Simulation summary

Within r2SCAN+rVV10, tetragonal K4AsBr (space group I41/amd) is found to have an energy spacing of the two uppermost valence bands of 0.00 eV. Within r²SCAN, rhombohedral Ca3LiSbO6 (space group R-3c) is found to have an energy spacing of the two uppermost valence bands of 0.00 eV. Within r²SCAN, orthorhombic SnAgYS4 (space group Imma) is found to have an energy spacing of the two uppermost valence bands of 0.15 eV. Within r2SCAN+rVV10, monoclinic UAc2Ba3As6 (space group C2/m) is found to have an energy spacing of the two uppermost valence bands of 0.07 eV. monoclinic PdGeTe3 (space group C2/m) was studied in r2SCAN+rVV10, where its energy spacing of the two uppermost valence bands equals 0.39 eV. trigonal BaBe2P2O8 (space group P-3m1) was studied in r²SCAN, where its energy spacing of the two uppermost valence bands equals 0.06 eV. Within r²SCAN, KRaBiO4 (space group I4mm) is found to have an energy spacing of the two uppermost valence bands of 0.00 eV. monoclinic HgTl2Br8 (space group C2/m) was studied in r2SCAN+rVV10, where its energy spacing of the two uppermost valence bands equals 0.00 eV. Within r2SCAN+rVV10, orthorhombic CuNa2CsBr4 (space group Cmcm) is found to have an energy spacing of the two uppermost valence bands of 0.00 eV. trigonal K3HCl2 (space group P-3m1) was studied in r2SCAN+rVV10, where its energy spacing of the two uppermost valence bands equals 1.99 eV. monoclinic ReLi5O6 (space group C2/m) was studied in r²SCAN, where its energy spacing of the two uppermost valence bands equals 0.02 eV. Within r2SCAN+rVV10, PaCl5 (space group C2/c) is found to have an energy spacing of the two uppermost valence bands of 0.00 eV. Within r2SCAN+rVV10, orthorhombic CdSHI (space group Pmn21) is found to have an energy spacing of the two uppermost valence bands of 0.25 eV. Within r²SCAN, perovskite RhTbO3 is found to have an energy spacing of the two uppermost valence bands of 0.00 eV. Within r2SCAN+rVV10, monoclinic InLiNaBr3 (space group P21/m) is found to have an energy spacing of the two uppermost valence bands of 0.02 eV. Within r2SCAN+rVV10, Ca4BiAsI2 (space group P2/m) is found to have an energy spacing of the two uppermost valence bands of 0.24 eV. Within r²SCAN, orthorhombic Ba2Tl2O5 (space group Pnma) is found to have an energy spacing of the two uppermost valence bands of 0.33 eV. monoclinic Ba3Si2P4 (space group C2/c) was studied in r2SCAN+rVV10, where its energy spacing of the two uppermost valence bands equals 0.08 eV. tetragonal HoPS4 (holmium thiophosphate) (space group I41/acd) was studied in r²SCAN, where its energy spacing of the two uppermost valence bands equals 0.00 eV. trigonal IrLaNa2H8 (space group P-3m1) was studied in r²SCAN, where its energy spacing of the two uppermost valence bands equals 1.22 eV. Within r²SCAN, HoP3O9 (space group Cc) is found to have an energy spacing of the two uppermost valence bands of 0.00 eV. monoclinic PdCu2K2Cl6 (space group C2/m) was studied in r2SCAN+rVV10, where its energy spacing of the two uppermost valence bands equals 0.02 eV. Within r²SCAN, ye'elimite (C4A3$) (space group I-43m) is found to have an energy spacing of the two uppermost valence bands of 0.00 eV. Within r2SCAN+rVV10, triclinic C6H9N5O4 (space group P-1) is found to have an energy spacing of the two uppermost valence bands of 0.00 eV.